Computed values

r2SCAN meta-GGA gives Ga$_2$Cu$_2$Te$_3$Se [C2] a total magnetic moment per atom of 0.0 μ_B/atom.

r2SCAN meta-GGA gives CdNaP [P4/nmm] a total magnetic moment per atom of 0.0 μ_B/atom.

r2SCAN meta-GGA gives Ag$_3$CaO$_4$ [Pm$\bar{3}$n] a total magnetic moment per atom of 0.0 μ_B/atom.

DFT (PBE) predicts that Na3Ag3Sb2 [R-3m] has a total magnetic moment per atom of 0.0 μ_B/atom.

r2SCAN+U gives Tl2NiMnO6 [P21/c] a total magnetic moment per atom of 0.5 μ_B/atom.

HSE06 hybrid DFT gives HgCaSr [Pnma] a total magnetic moment per atom of 0.1 μ_B/atom.

HSE06 hybrid DFT predicts that BeS [P4$_2$/mnm] has a total magnetic moment per atom of 0.0 μ_B/atom.

r2SCAN+rVV10 predicts that Nb$_4$C$_3$ [Pm$\bar{3}$m] has a total magnetic moment per atom of 0.0 μ_B/atom.

r2SCAN+rVV10 gives α-HC(NH2)2SnI3 [Amm2] a total magnetic moment per atom of 0.0 μ_B/atom.

r2SCAN meta-GGA gives EuBaSiO$_4$ [Pnma] a total magnetic moment per atom of 1.0 μ_B/atom.

r2SCAN meta-GGA predicts that Na$_2$KSb [Fm$\bar{3}$m] has a total magnetic moment per atom of 0.0 μ_B/atom.

r2SCAN meta-GGA predicts that K3BAs2 [C2/c] has a total magnetic moment per atom of 0.0 μ_B/atom.

r2SCAN+rVV10 predicts that HoTlS$_2$ [R$\bar{3}$m] (remark: 4f moments left out) has a total magnetic moment per atom of 0.0 μ_B/atom.

vdW-DF3-opt2 gives PbGe$_4$S$_5$ [Amm2] a total magnetic moment per atom of 0.0 μ_B/atom.

HSE06 hybrid DFT gives zinc-blende BP [F$\bar{4}$3m] a total magnetic moment per atom of 0.0 μ_B/atom.

r2SCAN+rVV10 predicts that ordered AlI$_{0.5}$Br$_{0.5}$ [Cm] has a total magnetic moment per atom of 0.0 μ_B/atom.

DFT (PBEsol) predicts that KBF4 [I-42m] has a total magnetic moment per atom of 0.0 μ_B/atom.

r2SCAN+rVV10 predicts that CsTlC4 [Immm] has a total magnetic moment per atom of 0.0 μ_B/atom.

r2SCAN meta-GGA predicts that LiMg2AlS4 [Cmmm] has a total magnetic moment per atom of 0.0 μ_B/atom.

r2SCAN meta-GGA predicts that AlZn$_2$K$_2$As$_3$ [Pm] has a total magnetic moment per atom of 0.0 μ_B/atom.

r2SCAN+rVV10 predicts that L1₁-ordered CuPt has a total magnetic moment per atom of 0.0 μ_B/atom.

r2SCAN+rVV10 predicts that SmOI [R-3m] (remark: 4f moments left out) has a total magnetic moment per atom of 0.0 μ_B/atom.

r2SCAN+rVV10 predicts that Cd$_2$SrSbAs [P2$_1$/m] has a total magnetic moment per atom of 0.0 μ_B/atom.

r2SCAN meta-GGA predicts that La$_3$CaP$_2$Te$_2$ [R$\bar{3}$m] has a total magnetic moment per atom of 0.0 μ_B/atom.